crystal  symmetry  case  method  result
CsH₂PO₄  Fdd2  -  TPSS  CBM effective mass 0.49 mₑ
BaIrCu  C2/m  (100) facet, 10.6 Å film  DFT-r2SCAN  workfunction 2.4 eV